Calculated properties

When the band of the O-H stretch of OH bonded to Ga (one mode per cell) at the reacting site before the step O-ZrCl3* + H2O → O-ZrCl2(OH)* + HCl (earlier: ZrCl4 binds at O-H and loses Cl as HCl) on amorphous InGaZnO4 surface with 6.9 OH groups per nm² (1.2 nm² supercell) is calculated with r²SCAN+rVV10 (remark: one small patch, and a learned potential made the glass; other bonds also changed, which the equation doesn't show), the average length of the bonds undergoing the stretching vibration is 0.963 Å and the interatomic force constant along the bond axis, from the Cartesian Hessian is 49.8 eV/Å².
We ran RPBE//r²SCAN+rVV10 on the reaction Zr(OCH3)* + F* + Si(CH3)3(OCH3)(g) → Zr(OCH3)2* + SiF(CH3)3(g) at a top Zr atom (originally bonded to 6 F; already out on the surface, 6.4 Å from its lattice site) on F-terminated m-ZrO2(-111) (18.0 F nm⁻²) (for a reconstructed variant of the surface, lateral cell area 1.33 nm²) (remark: not checked against measurements; includes a rearrangement of the surface; the surface has many rebuilt forms, and lower ones may exist; the surface is metastable, as it has a lower form) and found that its ΔE_rxn for the ligand-uptake step is -0.05 eV.
When the reaction GeH3CH3(g) → GeH2CH3* + H* (dissociative adsorption) at neighbouring atoms of two dimers in one row (bare Si and bare Si) on clean Si(001)-(2×1) surface (surface cell area 2.36 nm²) is calculated with HSE06-D3(BJ)//r²SCAN+rVV10 (remark: r2SCAN+rVV10 missed its lab check on barriers), the activation barrier from the adsorbed state is 0.60 eV.
When a freestanding 0.79-nm-diameter nanowire oriented along the [110] direction of TaC (Fm-3m, No. 225) (14 atoms per unit cell, composition Ta7C7, T = 300 K, transport along the wire axis) is calculated with r2SCAN (remark: not checked against measurements; magnetic here, unlike the bulk, perhaps spuriously; functionals differ widely on its moments; another spin state competes), the ballistic Landauer conductance at μ − EF = -0.2 eV is 4.20 G₀, the ballistic Landauer conductance at μ − EF = -0.1 eV is 3.88 G₀, the ballistic Landauer conductance at μ − EF = +0.1 eV is 3.42 G₀ and the ballistic Landauer conductance at μ − EF = +0.2 eV is 3.25 G₀.